Calculated properties

When a (V_S + 2H) defect near the interface of amorphous HfO2 with a MoS2 monolayer (distance to interface 1 = 1.5 Å, in 1L-MoS2) is calculated with TASK (remark: one site in one model; the passivant doesn't stay bonded at the defect; a broken-symmetry spin state; its depth differs with its charge; the same calculation in HSE06 missed its lab check), the thermodynamic charge transition level ε(+1/0) relative to the valence band maximum of monolayer MoS2 is 1.69 eV.
We ran HSE06+D3(BJ) on an interstitial H atom close to the interface of amorphous Al2O3 with single-layer MoS2 (0.4 Å inside 1L MoS2 from interface #2, 1 O neighbours at charge +1, 1 Al neighbours at charge -1) (remark: one site in one model; one charge is only metastable; its depth differs with its charge; this method missed its lab check) and found that its thermodynamic charge transition level ε(+1/0) relative to the valence band maximum of monolayer MoS2 is 3.48 eV, its depth of the (+1/0) trap level below the conduction band edge of monolayer MoS2 is -1.36 eV, its (+1/0) charge transition level above the VBM of amorphous Al2O3 is 4.61 eV and its energy from the +1/0 transition level up to the amorphous Al2O3 CBM is 0.83 eV.